First-principles data

Ir(111) slab with a p(2×2) array of O adatoms in threefold fcc positions (¼ monolayer), surface Ir atom (bonded to 9 Ir, and to F of the adsorbate; 1.2 Å below the adsorbate-free surface's top heavy atom; one of 2 alike) beside intact adsorbed TiF4, surface coverage 0.98 nm⁻² by PBEsol ΔSCF on r2SCAN+rVV10 geometries (remark: its lab check passed, but had no case like this; partly dissociated, with a bond stretched by over 18%; a bond of the surface opens) => core-level Ir 4f7/2 binding energy (from the Fermi level, calibrated to one measured line) 60.61 eV, core-level Ir 4f7/2 binding-energy shift (relative to the substrate's own line) -0.20 eV